decomposition step of surface-bound cyclic CH(CH2CH3)CH2CH2CH2CH2CH2 to cyclic C(CH2CH3)CH2CH2CH2CH2CH2 plus adsorbed H on Ru(10-15) by optB88-vdW//rev-vdW-DF2 (remark: the same calculation in rev-vdW-DF2 missed its lab check) → energy barrier for the surface reaction from the adsorbed initial state 0.71 eV, energy of the activated complex relative to the reactant in the gas phase -0.50 eV
the reaction Al(N(CH3)2)* → Al* + N(CH3)2* on Mo(111) by rev-vdW-DF2 (remark: this method missed its lab check) → energy barrier for the surface reaction from the adsorbed initial state 0.41 eV